bare monoclinic HfO2(001), surface O atom (bonded to 4 Hf; 2.7 Å below the adsorbate-free surface's top heavy atom) beside reacted XeF2 (split into Xe (on Hf) and 2 × F (on Hf)), coverage 0.95 per nm² by PBEsol ΔSCF on r²SCAN+rVV10 geometries (remark: its lab check passed, but had no case like this; the surface is metastable, as it has a lower form; other products may be lower) -> core-level O 1s binding energy (from the vacuum level of the adsorbate-free surface, calibrated to one measured line) 536.23 eV, core-level O 1s binding-energy shift (relative to the substrate's own line) 0.04 eV
α-cristobalite SiO2(101) with 4.9 single silanols per nm², surface O atom (bonded to H and Si, and to Mn of the adsorbate; level with the adsorbate-free surface's top heavy atom) beside the adsorbed product of the step O-Mn(EtCp)* + HCOOH → O-Mn(O2CH)* + EtCpH (earlier: Mn(EtCp)2 binds at O-H and loses EtCp as EtCpH), coverage 0.61 per nm² by HSE06 ΔSCF on r²SCAN+rVV10 geometries (remark: its lab check passed, but had no case like this; the product may have lower forms) -> core-level O 1s binding energy (from the vacuum level of the adsorbate-free surface, calibrated to one measured line) 539.20 eV, core-level O 1s binding-energy shift (relative to the substrate's own line) 1.25 eV